At the PBEsol level, the (11-20) surface of Nb4InB2P (P-6m2) (6.5 Å film) shows a DOS within ~0.2 eV of EF of 0.508 states/eV per atom.
According to PET-OMAD-S (machine-learned potential), a neutral Al vacancy in La2AlSi2 (P4/mbm) (30-atom cell, from the pure elements) has a formation energy of 1.31 eV.
According to SOGGA, SnAlCo4Mn2 (C2/m, monoclinic) has a DOS within ~0.4 eV of EF of 0.559 states/eV per atom, a spin polarisation of the electronic states near the Fermi level of 56.60 % and a maximum atom-resolved spin moment of 2.860 Bohr magnetons.
At the PBEsol level, a neutral nickel-on-cobalt antisite in Ni6CoSb (P4/mmm, tetragonal) (vs. pure elements, 32 atoms/cell) shows a formation energy of -0.06 eV.